r²SCAN+rVV10 predicts that I6K3LiTl2 [C2/m, no. 12] has a per-atom electron population of the occupied K(3p) states of 6.0, a mean energy of the filled potassium 3p states measured from the valence band edge of -12.99 eV, a per-atom electron population of the occupied Tl(6s) states of 2.0, a mean energy of the filled thallium 6s states measured from the valence band edge of -3.73 eV, a per-atom electron population of the occupied Tl(6p) states of 1.0 and a per-atom electron population of the occupied I(5p) states of 5.6.
r2SCAN gives B2Rh2Sr [Fddd, no. 70] a per-atom electron population of the occupied Rh(4d) states of 8.2, a barycentre of the filled part of the Rh 4d band referenced to the Fermi energy of -3.52 eV, a per-atom electron population of the occupied B(2p) states of 2.4 and a barycentre of the filled part of the B 2p band referenced to the Fermi energy of -3.65 eV.
r2SCAN gives As3KO12Zr2 [R-3c, no. 167] a per-atom electron population of the occupied As(4p) states of 1.1, a mean energy of the filled arsenic 4p states measured from the valence band edge of -4.57 eV, a per-atom electron population of the occupied O(2p) states of 5.0 and a mean energy of the filled oxygen 2p states measured from the valence band edge of -2.14 eV.
r2SCAN gives RuSbTe [Pmn21] a per-atom electron population of the occupied Te(5s) states of 1.7, a barycentre of the filled part of the Te 5s band referenced to the Fermi energy of -11.97 eV, a per-atom electron population of the occupied Te(5p) states of 4.0 and a barycentre of the filled part of the Te 5p band referenced to the Fermi energy of -3.82 eV.
r2SCAN predicts that BaMnNd2S5 [I4/mcm, no. 140] has a per-atom electron population of the occupied Ba(5p) states of 6.0, a mean energy of the filled barium 5p states measured from the valence band edge of -12.68 eV, a per-atom electron population of the occupied Nd(5d) states of 1.8, a per-atom electron population of the occupied Mn(3d) states of 5.4, a mean energy of the filled manganese 3d states measured from the valence band edge of -2.53 eV and a per-atom electron population of the occupied S(3p) states of 4.9.
r2SCAN predicts that B4Ru4Th [I41/acd, no. 142] has a per-atom electron population of the occupied B(2p) states of 2.3 and a barycentre of the filled part of the B 2p band referenced to the Fermi energy of -4.17 eV.
r2SCAN predicts that Pd4Sb3SnSr2 [P-4m2, no. 115] has a per-atom electron population of the occupied Pd(4d) states of 9.4, a barycentre of the filled part of the Pd 4d band referenced to the Fermi energy of -3.29 eV, a per-atom electron population of the occupied Sn(5s) states of 1.6, a barycentre of the filled part of the Sn 5s band referenced to the Fermi energy of -7.28 eV, a per-atom electron population of the occupied Sn(5p) states of 2.8 and a barycentre of the filled part of the Sn 5p band referenced to the Fermi energy of -3.02 eV.
r²SCAN+U+rVV10 gives Cl12CuMn5 [C2/m, no. 12] a per-atom electron population of the occupied Cu(3d) states of 9.4, a mean energy of the filled copper 3d states measured from the valence band edge of -2.29 eV, a per-atom electron population of the occupied Mn(3d) states of 5.2, a mean energy of the filled manganese 3d states measured from the valence band edge of -2.88 eV, a per-atom electron population of the occupied Cl(3p) states of 5.6 and a mean energy of the filled chlorine 3p states measured from the valence band edge of -2.70 eV.
r²SCAN+rVV10 gives FrLuTe4 [P4/nbm, no. 125] a per-atom electron population of the occupied Lu(5d) states of 2.0, a per-atom electron population of the occupied Lu(4f) states of 14, a mean energy of the filled lutetium 4f states measured from the valence band edge of -5.85 eV, a per-atom electron population of the occupied Te(5s) states of 1.8, a mean energy of the filled tellurium 5s states measured from the valence band edge of -11.68 eV and a per-atom electron population of the occupied Te(5p) states of 4.4.
r2SCAN predicts that Ge3Ir2 [R-3c, no. 167] has a per-atom electron population of the occupied Ir(5d) states of 8.0, a barycentre of the filled part of the Ir 5d band referenced to the Fermi energy of -3.57 eV, a per-atom electron population of the occupied Ge(4s) states of 1.5, a barycentre of the filled part of the Ge 4s band referenced to the Fermi energy of -9.02 eV, a per-atom electron population of the occupied Ge(4p) states of 2.5 and a barycentre of the filled part of the Ge 4p band referenced to the Fermi energy of -3.90 eV.
r2SCAN predicts that CoIrSi2V2 [Pm, no. 6] has a per-atom electron population of the occupied V(3d) states of 3.9, a mean energy of the filled vanadium 3d states measured from the valence band edge of -1.79 eV, a per-atom electron population of the occupied Co(3d) states of 7.9, a mean energy of the filled cobalt 3d states measured from the valence band edge of -2.13 eV, a per-atom electron population of the occupied Ir(5d) states of 8.0 and a mean energy of the filled iridium 5d states measured from the valence band edge of -3.65 eV.
r2SCAN gives AlCdCuS3 [Cm, no. 8] a per-atom electron population of the occupied Cu(3d) states of 9.8, a mean energy of the filled copper 3d states measured from the valence band edge of -1.61 eV, a per-atom electron population of the occupied Cd(4d) states of 10, a mean energy of the filled cadmium 4d states measured from the valence band edge of -9.09 eV, a per-atom electron population of the occupied Al(3p) states of 1.6 and a per-atom electron population of the occupied S(3p) states of 5.0.
r2SCAN predicts that BaO6OsSc [P312, no. 149] has a per-atom electron population of the occupied Ba(5p) states of 5.9, a barycentre of the filled part of the Ba 5p band referenced to the Fermi energy of -11.79 eV, a per-atom electron population of the occupied Sc(3d) states of 1.2, a barycentre of the filled part of the Sc 3d band referenced to the Fermi energy of -4.11 eV, a per-atom electron population of the occupied Os(5d) states of 4.8 and a barycentre of the filled part of the Os 5d band referenced to the Fermi energy of -6.55 eV.
r²SCAN+U+rVV10 predicts that Br4IMn [C2/c, no. 15] has a per-atom electron population of the occupied Mn(3d) states of 5.2, a barycentre of the filled part of the Mn 3d band referenced to the Fermi energy of -3.68 eV, a per-atom electron population of the occupied I(5p) states of 4.6, a barycentre of the filled part of the I 5p band referenced to the Fermi energy of -2.24 eV, a per-atom electron population of the occupied Br(4p) states of 5.4 and a barycentre of the filled part of the Br 4p band referenced to the Fermi energy of -2.24 eV.
r2SCAN gives Cu6GeSe8Ti [F-43m, no. 216] a per-atom electron population of the occupied Ge(4p) states of 2.2, a per-atom electron population of the occupied Se(4p) states of 4.7 and a barycentre of the filled part of the Se 4p band referenced to the Fermi energy of -3.40 eV.
r2SCAN gives AuBa2Cu3 [Fmmm, no. 69] a per-atom electron population of the occupied Ba(5p) states of 6.0, a barycentre of the filled part of the Ba 5p band referenced to the Fermi energy of -13.97 eV, a per-atom electron population of the occupied Cu(3d) states of 9.9, a barycentre of the filled part of the Cu 3d band referenced to the Fermi energy of -2.83 eV, a per-atom electron population of the occupied Au(5d) states of 9.8 and a barycentre of the filled part of the Au 5d band referenced to the Fermi energy of -4.91 eV.